With r²SCAN+rVV10, we obtain for wurtzite Al0.75Sc0.25N with O on 6.25% of the anion sites and compensating vacancies on 2.08% of the cation sites (stress-free, one quasi-random Al35Sc12N45O3 cell, single domain) (remark: this method missed its lab check) a piezoelectric charge coefficient (d33) of 12.8 pm/V, a piezoelectric charge coefficient (d31) of -4.8 pm/V, a piezoelectric charge coefficient (d15) of -2.6 pm/V and a d33,f piezo coefficient of a clamped thin film (c-axis direction) of 8.17 pm/V.

Calculations on cerium-doped Hf0.25Zr0.75O2 in the polar Pca2_1 phase, Ce on 6.25% of cation sites (stress-free, one quasi-random Zr23Hf7Ce2O64 cell, single domain, axis 1 the long one and 3 along the polarization as counted from fluorite) with r²SCAN+rVV10 (remark: not checked against measurements) yield a piezoelectric charge coefficient (d33) of -2.9 pm/V, a piezoelectric charge coefficient (d31) of -2.3 pm/V, a piezoelectric charge coefficient (d32) of -2.8 pm/V, a piezoelectric charge coefficient (d15) of -2.4 pm/V, a piezoelectric charge coefficient (d24) of 8.0 pm/V and a d33,f piezo coefficient of a clamped thin film (c-axis direction) of -4.62 pm/V.

Calculations on wurtzite AlN co-doped with Zn (16.7% of cation sites) and Ge (16.7% of cation sites) (stress-free, one quasi-random Al32Zn8Ge8N48 cell, single domain) with r²SCAN+rVV10 (remark: this method missed its lab check) yield a piezoelectric charge coefficient (d33) of 3.9 pm/V, a piezoelectric charge coefficient (d31) of -1.8 pm/V, a piezoelectric charge coefficient (d15) of -3.1 pm/V and a d33,f piezo coefficient of a clamped thin film (c-axis direction) of 2.92 pm/V.

Calculations on the polar Pca2₁ phase of Hf0.5Zr0.5O2 with 6.25 cat.% Ga and compensating vacancies on 1.56% of O sites (stress-free, one quasi-random Hf15Zr15Ga2O63 cell, single domain, axis 1 the long one and 3 along the polarization as counted from fluorite) with HSE06 (remark: not checked against measurements) yield a piezoelectric charge coefficient (d33) of -1.0 pm/V, a piezoelectric charge coefficient (d31) of -5.2 pm/V, a piezoelectric charge coefficient (d32) of -2.2 pm/V, a piezoelectric charge coefficient (d15) of -5.5 pm/V, a piezoelectric charge coefficient (d24) of 10.1 pm/V and a d33,f piezo coefficient of a clamped thin film (c-axis direction) of -2.90 pm/V.

Calculations on wurtzite Al0.75Sc0.25N co-doped with Zn (8.33% of cation sites) and Zr (8.33% of cation sites) (stress-free, one quasi-random Al28Sc12Zr4Zn4N48 cell, single domain) with r2SCAN (remark: the same calculation in r2SCAN+rVV10 missed its lab check) yield a piezoelectric charge coefficient (d33) of 21.9 pm/V, a piezoelectric charge coefficient (d31) of -8.0 pm/V, a piezoelectric charge coefficient (d15) of -2.9 pm/V and a d33,f piezo coefficient of a clamped thin film (c-axis direction) of 11.91 pm/V.

Calculations on polar orthorhombic (Pca21) ZrO2 with S on 6.25% of the anion sites (stress-free, Zr32O60S4 cell, single domain, axis 1 the long one and 3 along the polarization as counted from fluorite) with LDA (remark: not checked against measurements) yield a piezoelectric charge coefficient (d33) of -5.3 pm/V, a piezoelectric charge coefficient (d31) of 4.2 pm/V, a piezoelectric charge coefficient (d32) of -8.3 pm/V, a piezoelectric charge coefficient (d15) of -3.0 pm/V, a piezoelectric charge coefficient (d24) of 12.2 pm/V and a d33,f piezo coefficient of a clamped thin film (c-axis direction) of -6.95 pm/V.

With PBEsol, we obtain for polar orthorhombic (Pca21) ZrO2 with Gd on 12.5% of the cation sites and compensating vacancies on 3.12% of the O sites (stress-free, one quasi-random Zr28Gd4O62 cell, single domain, axis 1 the long one and 3 along the polarization as counted from fluorite) (remark: not checked against measurements; a more distorted form of the stress-free polar phase is lower) a piezoelectric charge coefficient (d33) of -2.4 pm/V, a piezoelectric charge coefficient (d31) of 1.6 pm/V, a piezoelectric charge coefficient (d32) of -2.8 pm/V, a piezoelectric charge coefficient (d15) of 0.5 pm/V, a piezoelectric charge coefficient (d24) of 13.3 pm/V and a d33,f piezo coefficient of a clamped thin film (c-axis direction) of -2.86 pm/V.

Calculations on ferroelectric orthorhombic (Pca2_1) ZrO2 with 4.69% uncompensated oxygen vacancies (per O site) (stress-free, Zr32O61 cell, single domain, axis 1 the long one and 3 along the polarization as counted from fluorite) with HSE06 (remark: not checked against measurements) yield a piezoelectric charge coefficient (d33) of -3.8 pm/V, a piezoelectric charge coefficient (d31) of -2.8 pm/V, a piezoelectric charge coefficient (d32) of -2.3 pm/V, a piezoelectric charge coefficient (d15) of -3.2 pm/V, a piezoelectric charge coefficient (d24) of 7.1 pm/V and a d33,f piezo coefficient of a clamped thin film (c-axis direction) of -5.42 pm/V.

Calculations on wurtzite AlN co-doped with Be (16.7% of cation sites) and Zr (16.7% of cation sites) (stress-free, one quasi-random Al32Be8Zr8N48 cell, single domain) with LDA (remark: the same calculation in r2SCAN+rVV10 missed its lab check) yield a piezoelectric charge coefficient (d33) of 15.6 pm/V, a piezoelectric charge coefficient (d31) of -5.9 pm/V, a piezoelectric charge coefficient (d15) of -2.3 pm/V and a d33,f piezo coefficient of a clamped thin film (c-axis direction) of 9.50 pm/V.

With LDA, we obtain for the polar Pca2₁ phase of ZrO2 with 6.25 cat.% Sr and compensating vacancies on 3.12% of O sites (stress-free, one quasi-random Zr30Sr2O62 cell, single domain, axis 1 the long one and 3 along the polarization as counted from fluorite) (remark: not checked against measurements) a piezoelectric charge coefficient (d33) of -3.9 pm/V, a piezoelectric charge coefficient (d31) of 1.5 pm/V, a piezoelectric charge coefficient (d32) of -5.0 pm/V, a piezoelectric charge coefficient (d15) of -1.9 pm/V, a piezoelectric charge coefficient (d24) of 7.8 pm/V and a d33,f piezo coefficient of a clamped thin film (c-axis direction) of -5.04 pm/V.

Calculations on polar orthorhombic (Pca2_1) HfO2, Y on 12.5% of cation sites, Si on 6.25% of cation sites, compensating O vacancies on 3.12% of O sites (stress-free, one quasi-random Hf26Y4Si2O62 cell, single domain, axis 1 the long one and 3 along the polarization as counted from fluorite) with PBEsol (remark: not checked against measurements; the polar phase is strongly distorted; functionals disagree widely) yield a piezoelectric charge coefficient (d33) of -3.0 pm/V and a d33,f piezo coefficient of a clamped thin film (c-axis direction) of -5.36 pm/V.

With r2SCAN, we obtain for wurtzite Al0.67Sc0.33N co-doped with Mg (2.08% of cation sites) and Hf (2.08% of cation sites) (stress-free, one quasi-random Al30Sc16HfMgN48 cell, single domain) (remark: the same calculation in r2SCAN+rVV10 missed its lab check) a piezoelectric charge coefficient (d33) of 22.8 pm/V, a piezoelectric charge coefficient (d31) of -8.1 pm/V, a piezoelectric charge coefficient (d15) of -2.2 pm/V and a d33,f piezo coefficient of a clamped thin film (c-axis direction) of 12.29 pm/V.